Simulation summary

harmonic transition-state theory on r2SCAN+rVV10//rev-vdW-DF2 gives the reaction Ru(dmbd)(CO)3* + O* → Ru(CO)3* + CH3C(CH2)C(CH2)(CH3)O* on Ru(10-11) (dmbd: 2,3-dimethylbutadiene) (remark: the same calculation in rev-vdW-DF2 missed its lab check on barriers; a ligand is bound by another atom than usual; a much lower path may exist) a log10 of the backward rate constant in s⁻¹ (300 °C, per site at unit coverages) of -0.1.

rev-vdW-DF2 on r2SCAN+rVV10 geometries predicts that the reaction Si-O + H2O → Si-OH + H-O of one molecule with one Si-O bond in vitreous Zn$_{2}$SiO$_{4}$ (lowest obtained in a survey of bonds of the same type) (remark: the same calculation in r2SCAN+rVV10 missed its lab check on reaction energies; a learned potential made the glass; the search is unsure in glasses with a metal) has a reaction energy (from the free gas and the empty glass, negative if favourable) of -1.80 eV.

DD-PBE0 on HSE06 geometries predicts that a H interstitial defect adjacent to a substitutional Au atom ($\mathrm{H_{i}}$–$\mathrm{Au_{Si}}$) in diamond cubic silicon (space group Fd$\bar{3}$m) (charge -1, spin 1/2, about C1 symmetry, nucleus: Si with 3 Si at 2.32 to 2.34 Å, 1 H at 2.40 Å and 1 Au at 2.41 Å, 4.08 Å from the atom with the most spin) has a net spin on the atom (in its Voronoi cell) of 0.006 electrons.

r²SCAN predicts that an O vacancy (charge +1; the missing O was bonded to 1 In and 2 Ga; nearest metals Ga at 1.8 Å, Ga at 1.8 Å, In at 2.5 Å, Ga at 3.0 Å and Zn at 3.2 Å) in a-In–Ga–Zn–O with cation ratio In:Ga:Zn = 1:3:2 (remark: not checked against measurements; a learned potential made the glass; this form is never the stable one in HSE06) has a standard deviation of the whole ESR pattern from In, Ga and H hyperfine splittings of 46.8 mT, a standard deviation of the whole ESR pattern from In, Ga and H hyperfine splittings (without the nucleus that adds most) of 26.7 mT and a participation ratio of the spin (as a share of a cell of about 170 atoms) of 0.049.

r²SCAN predicts that an O atom (bonded to 4 Zn; 3.61 Å from the defect) (the higher in shift of 2 such) at interstitial H (charge +1; as a hydroxyl; nearest metals Zn at 2.3 Å, Zn at 2.4 Å, Zn at 2.4 Å, Zn at 2.6 Å and Zn at 2.7 Å) in a-In–Ga–Zn–O with cation ratio In:Ga:Zn = 1:1:4 (remark: not checked against measurements; a learned potential made the glass; includes a lasting rearrangement of the glass; without the cell's charged background, about 0.2 eV higher per unit of positive charge; with the core hole its sign may differ) has an initial-state O 1s binding-energy shift (relative to its element's mean in the defect-free film) of 0.12 eV and an initial-state O 1s binding-energy shift (relative to the same atom without the defect) of 0.09 eV.

r²SCAN predicts that Cl on the Si site ($\mathrm{Cl_{Si}}$) in ditantalum silicide (Ta$_{2}$Si) (space group I4/mcm) has a relaxation volume (192-site supercell) of -0.3 Å³, a distance from the defect atom to the nearest Ta atom of 2.62 Å and a Bader charge of the Cl defect atom of -1.21 e.

PBE0-D3(BJ)/SMD//B3LYP-D4 gives the reaction in water of the OH⁻ anion with the silicon nitride model compound Si(OH)$_{3}$-NH$_{2}$ to break the Si–N bond (no further explicit waters, etchant at 1 mol/L, associative path) (remark: this method missed its lab check; in ωB97M-V/SMD it lies below a neighboring minimum, so is no barrier from that side; with so few waters the separated reactants lie too high, so the etchant seems too reactive) a Gibbs energy of the second transition state relative to the separated reactants (Si-N breaks, 25 °C) of -16.7 kJ/mol.

scalar-relativistic LDA predicts that an isolated neutral H–Al atom pair (lowest-energy state found, with respect to the isolated atoms) (remark: not checked against measurements) has an interaction energy (1.2 Å apart) of -1.245 eV and an interaction energy (1.3 Å apart) of -2.243 eV.

HSE06 on r2SCAN geometries predicts that an extra Rh atom in organosilicate glass (SiCOH) with one methyl group to each Si (charge 0, mean over cells' lowest sites) (remark: not checked against measurements; the glass is a bond-switching model) has a solution energy (against a free Rh atom) of -1.55 eV.

r²SCAN predicts that InAs (F-43m) with O replacing 1.56% of the As atoms (2.8×10²⁰ cm⁻³) (periodic dopant array, charge state q = 0, cell fixed to the undoped r2SCAN+rVV10 lattice, no SOC) (remark: not checked against measurements; its carriers are neither clearly free nor bound) has a band velocity relative to the undoped band's (corrected for the array's band folding, conduction band, at the level that one electron per dopant would reach) of 0.72, a spectral weight kept by the unfolded band (conduction band, at the level that one electron per dopant would reach) of 79 %, a share of the band on O (conduction band, at the level that one electron per dopant would reach) of 1.2 % and a share of the band on the replaced atom before doping (conduction band, at the level that one electron per dopant would reach) of 0.6 %.

rev-vdW-DF2 predicts that a 1,3-cyclohexadiene molecule adsorbed on the (211) surface of iridium (chd: 1,3-cyclohexadiene) (remark: this method missed its lab check on binding energies) has a harmonic free energy of adsorption at 10 Pa (200 °C) of -2.02 eV, a harmonic free energy of adsorption at 10 Pa (300 °C) of -1.74 eV and a harmonic free energy of adsorption at 10 Pa (400 °C) of -1.46 eV.

HSE gives an O atom (bonded to 2 Si at 1.62 Å with an angle of 148°; 2.4 Å from the defect's centre; 5.5 Å into the amorphous SiO2 from the interface) at an O vacancy (charge 0; 4.5 Å into the amorphous SiO2 from the interface) in a stack of film of SiO$_{2}$ on (001) Si$_{0.75}$Ge$_{0.25}$ fully strained to Si (remark: one small model of the interface; the alloy is an ordered stand-in) an intrinsic-atomic-orbital (IAO) charge of O (ground state) of -0.92 e.